Computed values

- α-Al2O3 (R-3c), Mo on Al's site, charge +1, spin 1, about C1 symmetry, nucleus: O with 3 Al at 1.85 to 2.01 Å and 1 Mo at 1.99 Å, 1.99 Å from the atom with the most spin: r²SCAN on HSE06 geometries ¹⁷O quadrupole coupling constant 2.02 MHz, Voronoi spin population of the atom 0.098 electrons
- m-HfO2, Ag_i center, charge 0, spin 1/2, about C1 symmetry, nucleus: O with 3 Hf at 2.15 to 2.16 Å and 1 Ag at 2.18 Å, 2.18 Å from the atom with the most spin: r²SCAN on HSE06 geometries (remark: this charge is never the stable one; the sign means little, as η is near 1) ¹⁷O quadrupole coupling constant 1.55 MHz
- A-type La2O3, N_O-F_O pair, charge -1, spin 1/2, on the O site with 6 La at a mean 2.73 Å and the O site with 4 La at a mean 2.39 Å, about Cs symmetry, nucleus: O with 4 La at 2.32 to 2.46 Å, 2.46 Å from the atom with the most spin, mean of 2 alike: PBEsol on HSE06 geometries (remark: this charge is never the stable one; the defect's images may have set the spin's place; the sign means little, as η is near 1) ¹⁷O quadrupole coupling constant 0.88 MHz
- monoclinic ZrO2 (#14), Ru_Zr center, charge 0, spin 1, about C1 symmetry, nucleus: O with 3 Zr at 2.07 to 2.15 Å, 2.8 Å from the atom with the most spin: r²SCAN on HSE06 geometries ¹⁷O quadrupole coupling constant 1.61 MHz, Voronoi spin population of the atom 0.028 electrons
- β-Ga2O3 (#12), Zr_Ga-Fe_Ga pair, charge +1, spin 5/2, on the Ga site with 6 O at a mean 2.00 Å and the Ga site with 6 O at a mean 2.00 Å, about C1 symmetry, nucleus: O with 3 Ga at 1.87 to 2.09 Å and 1 Fe at 2.05 Å, 2.05 Å from the atom with the most spin: r²SCAN on HSE06 geometries ¹⁷O quadrupole coupling constant -2.46 MHz, Voronoi spin population of the atom 0.102 electrons
- MgO (Fm-3m), Li on Mg's site next to Na on Mg's site, charge -1, spin 1/2, about Cs symmetry, nucleus: O with 6 Mg at 2.11 to 2.17 Å, 2.7 Å from the atom with the most spin: r²SCAN on HSE06 geometries (remark: HSE06, which gave the structure, may spread the hole too far) ¹⁷O quadrupole coupling constant -2.43 MHz, Voronoi spin population of the atom 0.136 electrons
- α-quartz SiO2 (P3221), F on O's site next to S on O's site, charge 0, spin 1/2, about C1 symmetry, nucleus: O with 2 Si at 1.62 Å, 3.3 Å from the atom with the most spin: r²SCAN on HSE06 geometries (remark: this charge is never the stable one) ¹⁷O quadrupole coupling constant -5.13 MHz, Voronoi spin population of the atom 0.015 electrons
- sinoite (Si2N2O), Ni_Si center, charge 0, spin 2, about C1 symmetry, nucleus: O with 2 Si at 1.61 to 1.63 Å, 3.77 Å from the atom with the most spin: r²SCAN on HSE06 geometries ¹⁷O quadrupole coupling constant -4.93 MHz, Voronoi spin population of the atom 0.021 electrons